Calculated properties

r2SCAN-D4//ωB97X-D3(BJ) predicts that the gas-phase ion-pair formation e⁻ + Zr(NH2)(NMe2) → Zr(NH2)⁻ + NMe2⁺ (rearranged) + e⁻ (remark: not checked against measurements; a ground state's spin is unsure) has a thermochemical threshold energy at 0 K of 9.19 eV.
B2GP-PLYP-D3(BJ)//ωB97X-D3(BJ) predicts that the gas-phase ion-pair formation e⁻ + ScCl2(NEt2) → ScCl2⁻ + NEt2⁺ (rearranged) + e⁻ (remark: not checked against measurements) has a thermochemical threshold energy at 0 K of 7.58 eV.
r2SCAN-D4//ωB97X-D3(BJ) gives the gas-phase dissociative ionization e⁻ + LaCp2(SH) → LaCp2 + SH⁺ + 2 e⁻ (remark: not checked against measurements) a thermochemical threshold energy at 0 K of 14.28 eV.
B2GP-PLYP-D3(BJ)//ωB97X-D3(BJ) gives the gas-phase ion-pair formation e⁻ + TeH(SMe) → TeH⁻ + SMe⁺ (rearranged) + e⁻ (remark: not checked against measurements) a thermochemical threshold energy at 0 K of 7.99 eV.
PBE0-D3(BJ)//ωB97X-D3(BJ) predicts that the gas-phase dissociative ionization e⁻ + SnMe2(NMe2) → SnMe2 + NMe2⁺ (rearranged) + 2 e⁻ (remark: not checked against measurements) has a thermochemical threshold energy at 0 K of 7.45 eV.
CCSD(T)//ωB97X-D3(BJ) predicts that the gas-phase dissociative electron attachment e⁻ + TeCl(NEt2) → TeCl + NEt2⁻ (remark: not checked against measurements) has a thermochemical threshold energy at 0 K of 1.29 eV.
B2GP-PLYP-D3(BJ)//ωB97X-D3(BJ) predicts that the gas-phase dissociative ionization e⁻ + Co(CO)2(NO)(NMe3) → Co(CO)2(NO) + NMe3⁺ + 2 e⁻ (remark: not checked against measurements) has a thermochemical threshold energy at 0 K of 8.96 eV.
ωB97M-V//ωB97X-D3(BJ) gives the gas-phase dissociative ionization e⁻ + Nb(O)Et3 → Nb(O)Et2 + C2H5⁺ + 2 e⁻ (remark: not checked against measurements) a thermochemical threshold energy at 0 K of 10.63 eV.